Simulation summary

cesium strontium chromium fluoride (CsSr$_{2}$Cr$_{2}$F$_{11}$) [No. 139] by r2SCAN+U -> electrons per atom (filled shells, Cs 5p) 6.0, band centre from the valence band top (filled shells, Cs 5p) -5.76 eV, electrons per atom (filled shells, Cr 3d) 3.9, band centre from the valence band top (filled shells, Cr 3d) -1.98 eV, electrons per atom (filled shells, F 2p) 5.7, band centre from the valence band top (filled shells, F 2p) -3.53 eV
intermetallic Ta$_{2}$Zn$_{3}$Al [No. 194] by r2SCAN meta-GGA -> absorption of a small sphere in water (400 to 700 nm) 13 μm²/μm³, absorption of a small sphere in water (700 to 1350 nm) 5.2 μm²/μm³
rubidium gold thallium phosphide (RbAu$_{4}$TlP$_{2}$) [No. 82] by r2SCAN+rVV10 -> nearest neighbours (Au–P) 2.31 Å, nearest neighbours (Au–Tl) 3.27 Å, nearest neighbours (Rb–Au) 3.35 Å
intermetallic Ag$_{6}$Zn$_{5}$Sn [No. 10] by r2SCAN meta-GGA -> electrons per atom (filled shells, Sn 5p) 3.6, band centre from the Fermi level (filled shells, Sn 5p) -3.67 eV
calcium indium germanide (Ca$_{4}$InGe$_{4}$) [No. 15] by r2SCAN meta-GGA -> calculated band gap 0.0 eV
Pd8Pt2In [C2/m] by r2SCAN meta-GGA -> states at the Fermi level 1.30 per eV per atom
lanthanum ruthenium silicide (LaRu$_{3}$Si$_{7}$) [No. 167] by r2SCAN meta-GGA -> colour CIELAB (L*) 73, colour CIELAB (a*) 0.00, colour CIELAB (b*) -1, colour CIELAB (C*) 1
Cs3Pm2DySe6 [C2/m] by r2SCAN+rVV10 -> mean electron mass 0.48 m_e